Computed values

- barium calcium palladium oxide (Ba2CaPd3O6) [No. 69], Co dopant on a Pd site, site 8g at 0.33 0 0: r2SCAN with HSE06 band edges (remark: further charges may be stable) number of unpaired electrons per defect of charge -1 2
- CoNi2Pt intermetallic [No. 123]: r²SCAN V_zz(Co) 2.56 ×10²¹ V/m², magnitude of e²qQ/h at the Co site 26.0 MHz, frequency of the uppermost Co NQR line 5.58 MHz
- La8CoRh2 [C2/m]: r²SCAN V_zz(Co) -9.10 ×10²¹ V/m², Co quadrupolar asymmetry parameter η_Q 0.48, magnitude of e²qQ/h at the Co site 92.4 MHz, frequency of the uppermost Co NQR line 19.3 MHz, V_zz(Rh) 8.39 ×10²¹ V/m², Rh quadrupolar asymmetry parameter η_Q 0.89
- HfGeTe [P4/nmm]: HSE06 + spin-orbit coupling intrinsic thermopower at 300 K 2 uV/K, intrinsic thermopower at 600 K 2 uV/K, intrinsic thermopower at 900 K 4 uV/K
- lanthanum gallium silicide (La3GaSi2) [No. 62]: r²SCAN Néel temperature 123 K, Θ_CW 189 K
- M'-YTaO4 [P2/c], interstitial O: r2SCAN with HSE06 band edges ZPL position for hole capture by a center of charge -1 2.86 eV
- La5Au2Zn intermetallic [No. 140], 197Au nuclear gamma resonance (NGR) spectrum: r²SCAN Au quadrupole splitting 1.15 mm/s, V_zz(Au) 10.0 ×10²¹ V/m², Au quadrupolar asymmetry parameter η_Q 0.73
- Y4RuIr2 intermetallic [No. 166]: r²SCAN V_zz(Ir) -2.23 ×10²¹ V/m², Ir quadrupolar asymmetry parameter η_Q 0.00
- Zr5Mn4Pd intermetallic [No. 123]: r2SCAN + spin-orbit coupling MAE per unit volume 0.32 MJ/m³, anisotropy energy E_ani 0.094 meV per magnetic atom
- V2Rh2Au [P4/mbm]: r²SCAN V_zz(Au) 7.19 ×10²¹ V/m², Au quadrupolar asymmetry parameter η_Q 0.00, magnitude of e²qQ/h at the Au site 95.1 MHz, frequency of the uppermost Au NQR line 47.6 MHz
- V4AuC2S [P-6m2]: r²SCAN V_zz(Au) -18.6 ×10²¹ V/m², Au quadrupolar asymmetry parameter η_Q 0.00, magnitude of e²qQ/h at the Au site 246 MHz, frequency of the uppermost Au NQR line 123 MHz, V_zz(C) 0.31 ×10²¹ V/m²
- tetragonal ZnSnAs2 (101)/tetragonal AgInS2 (101), fit 2: r2SCAN+rVV10 interface dipole potential step -0.85 eV